Calculated properties

Compound, Symmetry, System, Theory, Mean E_surf [J m⁻²], Mean tensile surface stress averaged over in-plane directions [N/m]
(0 1 0) YPt2Si surface, Pnma, "outermost layer YSi, subsurface Pt and, on the other side, outermost layer Pt, subsurface Pt", r²SCAN, 1.85, 0.2
(10-11) WC-type MoC surface, -, "outermost layer C, subsurface Mo and, on the other side, outermost layer Mo, subsurface C", r²SCAN, 3.52, 4.4
(10-11) ScZn2 surface, P6_3/mmc, "outermost layer Sc, subsurface 2 Zn and, on the other side, outermost layer ScZn, subsurface Zn", r²SCAN, 1.50, 1.1
Sc2MgGa2, P4/mbm, "(110) surface, ending in 2 Mg over Sc and, on the other side, ending in Sc over Ga", r²SCAN, 1.48, 0.4